Formula & Symmetry & Case & Method & Remark & Energy of formation [eV] \\
\hline
NiCu & R-3m & neutral Cu vacancy, 36-atom cell, Ni-rich & PET-OMat-S (machine-learned potential) & - & 1.22 \\
Hf2AlN MAX phase & P63/mmc & neutral Al-on-Hf antisite, 32-atom cell, from the pure elements & hybrid DFT (HSE06) & doubtful: it includes the strain energy of another functional's geometry & 2.27 \\
ordered GaTe$_{0.5}$Se$_{0.5}$ & P$\bar{1}$ & neutral vacancy on the Ga sublattice (site 2 of 4), 32-atom cell, from the pure elements & PET-OMat-S+D3(BJ) (machine-learned potential) & - & 1.71 \\
Fe$_6$Co$_3$PtNi$_2$ intermetallic & Imm2 & neutral antisite Pt on the Co sublattice (site 3 of 3), 36-atom cell, from the pure elements & DFT (PBEsol) & - & -0.44 \\
magnesium bismuth oxide MgBi$_4$O$_8$ & P$\bar{1}$ & neutral vacancy on the Bi sublattice (site 2 of 3), 26-atom cell, from the pure elements & hybrid DFT (HSE06) & doubtful: it includes the strain energy of another functional's geometry & 6.32 \\
Ta$_2$NbRu intermetallic & Fm$\bar{3}$m & neutral vacancy on the Ru sublattice, 32-atom cell, from the pure elements & DFT-LDA & doubtful: it includes the strain energy of another functional's geometry & 4.82 \\
MoCrPt$_{14}$ intermetallic & P4/mmm & neutral interstitial B atom, 32-atom cell, from the pure elements & r2SCAN-L & doubtful: it includes the strain energy of another functional's geometry & 0.60 \\
CrZnPO$_5$ & P$\bar{1}$ & neutral interstitial Li atom, 32-atom cell, from the pure elements & DFT (PBEsol) & - & -1.07 \\
Ca$_2$Ni$_3$CuGa$_4$ intermetallic & P$\bar{4}$m2 & neutral antisite Cu on the Ga sublattice (site 3 of 3), 30-atom cell, from the pure elements & r2SCAN+rVV10 & - & 1.17 \\
Au$_5$Ag$_7$ intermetallic & Pmm2 & neutral Au self-interstitial, 36-atom cell, Ag-rich & hybrid DFT (HSE06) & doubtful: it includes the strain energy of another functional's geometry & 3.81 \\
BaCuSn intermetallic & P$\bar{6}$m2 & neutral vacancy on the Ba sublattice, 24-atom cell, from the pure elements & DFT (PBEsol) & - & 3.47 \\
ThCr2Si2-type Ru$_2$BaAs$_2$ & - & neutral antisite Ru on the As sublattice, 25-atom cell, from the pure elements & PET-MAD-S 1.6 (machine-learned potential) & - & 4.08 \\
Sr2NiCuAs2 & P-6m2 & neutral C interstitial, 24-atom cell, from the pure elements & MACE-MPA-0 (machine-learned potential) & - & 2.60 \\
Sc$_4$Sb$_2$PS & P2/m & neutral vacancy on the Sc sublattice (next to 2 P, 1 S and 3 Sb), 32-atom cell, from the pure elements & DFT-LDA & doubtful: it includes the strain energy of another functional's geometry & 3.73 \\
Nb6CP2 & C2/m & neutral Nb vacancy (15-fold site), 27-atom cell, from the pure elements & hybrid DFT (HSE06) & doubtful: it includes the strain energy of another functional's geometry & 3.32 \\
Mo$_5$Cr$_4$ intermetallic & I4/mmm & neutral vacancy on the Mo sublattice (8-fold site), 27-atom cell, Cr-rich & DFT-LDA & doubtful: it includes the strain energy of another functional's geometry & 3.09 \\
tantalum niobium silicide TaNb$_2$Si$_2$ & P4/mbm & neutral vacancy on the Ta sublattice, 30-atom cell, from the pure elements & DFT-LDA & - & 2.26 \\
Mg$_3$La$_3$Ir$_2$Au intermetallic & P31m & neutral Mg self-interstitial, 27-atom cell, from the pure elements & rVV10 & doubtful: it includes the strain energy of another functional's geometry & 3.51 \\
hafnium nickel germanide Hf$_4$NiGe & I422 & neutral antisite Ge on the Ni sublattice, 24-atom cell, from the pure elements & DFT-LDA & doubtful: it includes the strain energy of another functional's geometry & -1.42 \\
titanium selenide Ti$_2$Se$_3$ & P2$_1$/m & neutral Ti self-interstitial, 30-atom cell, Se-rich & hybrid DFT (HSE06) & doubtful: it includes the strain energy of another functional's geometry & 2.93 \\
Ag$_7$Cu intermetallic & I4/mmm & neutral vacancy on the Cu sublattice, 32-atom cell, Ag-rich & DFT (r2SCAN) & - & 0.80 \\
Ba2GeTe5 & Cm & neutral Te interstitial, 32-atom cell, from the pure elements & hybrid DFT (HSE06) & doubtful: it includes the strain energy of another functional's geometry & 0.83 \\
calcium hafnium nitride CaHf$_3$N$_4$ & P6$_3$/mmc & neutral vacancy on the Ca sublattice, 48-atom cell, from the pure elements & hybrid DFT (HSE06) & doubtful: it includes the strain energy of another functional's geometry & 1.56 \\
magnesium cadmium zinc oxide Mg$_3$CdZn$_3$O$_7$ & Cm & neutral O self-interstitial, 28-atom cell, from the pure elements & SevenNet-0 (machine-learned potential) & - & 1.57 \\
ordered SnS$_{0.5}$Se$_{1.5}$ & Pmn2$_1$ & neutral antisite Se on the S sublattice, 24-atom cell, from the pure elements & vdW-DF2 & - & 0.22 \\
calcium rhodium boride Ca$_2$Rh$_6$B & Fm$\bar{3}$m & neutral vacancy on the Rh sublattice, 36-atom cell, from the pure elements & DFT-LDA & doubtful: it includes the strain energy of another functional's geometry & 1.43 \\
Zr4GaPN2 & P-6m2 & neutral Ga-on-N antisite, 32-atom cell, from the pure elements & hybrid DFT (HSE06) & doubtful: it includes the strain energy of another functional's geometry & 5.03 \\
iron nickel silicide FeNi$_{14}$Si & P4/mmm & neutral vacancy on the Ni sublattice (site 1 of 5), 32-atom cell, from the pure elements & DFT (r2SCAN) & - & 1.44 \\
Ti$_6$BP$_2$ & P$\bar{6}$2m & neutral interstitial H atom, 27-atom cell, from the pure elements & TM & doubtful: it includes the strain energy of another functional's geometry & -0.22 \\
Y$_6$Si$_2$PTe$_3$ & C2/m & neutral interstitial C atom, 36-atom cell, from the pure elements & DFT (PBEsol) & - & 2.28 \\
ordered Sc$_{0.5}$Al$_{0.5}$N & P2/m & neutral interstitial H atom, 24-atom cell, from the pure elements & PET-OMat-S (machine-learned potential) & - & 1.88 \\
La$_4$Pd$_2$Ag$_5$ intermetallic & P$\bar{1}$ & neutral vacancy on the Ag sublattice (site 3 of 3), 33-atom cell, from the pure elements & PET-OMat-S (machine-learned potential) & - & 0.51 \\